Simulation summary

Task: estimate the rVV10 result for an atomically thin sheet of InRhF6 (space group C2/m) (2L).
Answer: electron affinity 6.07 eV

Task: estimate the BLYP result for neutral H in an interstitial position in Ti5Ir3 (space group P63/mcm) (supercell size: 32 atoms).
Answer: density of states within about 0.4 eV of the Fermi level 1.042 states/eV per atom

Task: estimate the PBEsol result for Zn at the Ge position in orthorhombic calcium metagermanate perovskite (sublattice concentration 1/8) (remark: doubtful: the moment doesn't fit the electron count, so bands are partly filled on this k-mesh).
Answer: net spin moment of the cell 1.845 μB and largest spin moment on one atom 0.159 μB

Task: estimate the r2SCAN result for a neutral As-on-In antisite (site 5 of 5) in In5AlAs6 (space group P3m1) (36-atom cell, from the pure elements).
Answer: defect formation energy 2.06 eV